Relaxed structures from a DFT study of the reaction Sc(acac)3* → Sc(acac)2* + acac* on Al/Sc-terminated Al3Sc(111) precovered with 6.9 H per nm²

They can include metastable forms and reference structures, such as a clean host or a free molecule. Learned potentials proposed many of the starting structures, and made any amorphous part.

A slab (Al84H14Sc28), relaxed in rev-vdW-DF2 with the first 56 atoms held:
126
Lattice="15.3199 0 0 -7.66 13.2674 0 0 0 27.5" pbc="T T F"
Sc 0 0 6
Al 7.66 0 6
Al 2.736 0.948 6
Al 10.396 0.948 6
Sc 5.471 1.895 6
Al 13.131 1.895 6
Al 0.547 2.843 6
Al 8.207 2.843 6
Al 3.283 3.791 6
Sc 10.943 3.791 6
Al -1.641 4.738 6
Al 6.019 4.738 6
Sc 1.094 5.686 6
Al 8.754 5.686 6
Al -3.83 6.634 6
Al 3.83 6.634 6
Al -1.094 7.581 6
Sc 6.566 7.581 6
Al 1.641 8.529 6
Al 9.301 8.529 6
Sc -3.283 9.477 6
Al 4.377 9.477 6
Al -0.547 10.424 6
Al 7.113 10.424 6
Al -5.471 11.372 6
Sc 2.189 11.372 6
Al -2.736 12.32 6
Al 4.924 12.32 6
Al 6.019 0.316 8.364
Al 13.678 0.316 8.364
Al 1.094 1.264 8.364
Sc 8.754 1.264 8.364
Al 3.83 2.211 8.364
Al 11.49 2.211 8.364
Sc -1.094 3.159 8.364
Al 6.566 3.159 8.364
Al 1.641 4.107 8.364
Al 9.301 4.107 8.364
Sc 4.377 5.054 8.364
Al 12.037 5.054 8.364
Al -0.547 6.002 8.364
Al 7.113 6.002 8.364
Al 2.189 6.95 8.364
Sc 9.848 6.95 8.364
Al -2.736 7.897 8.364
Al 4.924 7.897 8.364
Sc 0 8.845 8.364
Al 7.66 8.845 8.364
Al -4.924 9.793 8.364
Al 2.736 9.793 8.364
Al -2.189 10.74 8.364
Sc 5.471 10.74 8.364
Al 0.547 11.688 8.364
Al 8.207 11.688 8.364
Sc -4.377 12.636 8.364
Al 3.283 12.636 8.364
Sc 12.048 0.636 10.731
Sc 2.187 2.521 10.729
Al 9.865 2.534 10.739
Sc 7.659 4.416 10.719
Al 2.734 5.363 10.734
Al 10.397 5.368 10.735
Sc -2.195 6.313 10.726
Al 5.484 6.335 10.73
Al 0.538 7.263 10.737
Al -4.371 8.227 10.732
Sc 3.271 8.21 10.724
Al 1.11 10.132 10.739
Sc 8.749 10.113 10.731
Sc -1.094 12.009 10.714
Al 6.557 11.999 10.735
Al -6.01 12.953 10.736
Al 4.37 0.644 10.77
Al -0.554 1.62 10.784
Al 7.111 1.594 10.775
Al 4.91 3.47 10.771
Al 12.629 3.472 10.794
Al 0.012 4.416 10.754
Al 8.202 7.252 10.769
Al -1.65 9.148 10.775
Al 6.026 9.158 10.764
Al -3.843 11.05 10.773
Al 3.833 11.07 10.77
Al 1.661 12.964 10.775
Al 7.681 0.033 13.111
Sc 5.47 1.897 13.143
Sc 10.972 3.82 13.1
Al 5.948 4.741 13.12
Sc 1.123 5.722 13.099
Al 3.833 6.579 13.127
Al 11.399 6.629 13.146
Sc 6.546 7.572 13.132
Al 1.562 8.54 13.133
Al 9.296 8.457 13.124
Sc -3.31 9.458 13.14
Al 4.412 9.517 13.112
Al -0.555 10.396 13.1
Sc 2.183 11.372 13.141
Al -2.781 12.321 13.102
Sc -7.656 13.261 13.057
Al 2.697 0.899 13.228
Al 10.386 1.007 13.225
Al 8.26 2.848 13.2
Al 3.25 3.817 13.22
Al -1.574 4.703 13.208
Al 8.765 5.643 13.182
Al -1.077 7.545 13.191
Al 7.099 10.474 13.214
Al -5.505 11.405 13.221
Al 4.983 12.314 13.239
Al 13.151 1.886 13.267
Al 0.546 2.839 13.285
H 6.057 0.171 14.137
H 6.607 3.299 14.142
H 12.115 5.187 14.12
H 7.089 5.856 14.143
H 2.296 7.075 14.126
H -2.757 7.741 14.148
H 4.762 7.915 14.136
H 7.781 8.888 14.145
H 2.783 9.644 14.127
H -2.103 10.839 14.129
H 0.396 11.73 14.14
H 3.72 2.222 14.166
H -5.08 9.767 14.153
H 3.353 12.725 14.163
